First-principles data

DFT (r2SCAN) predicts that CaRuF6 (R-3) has an E_form of -2.84 eV/atom.
DFT (r2SCAN) gives BaNiGe2 (R-3m) an E_form of -0.51 eV/atom.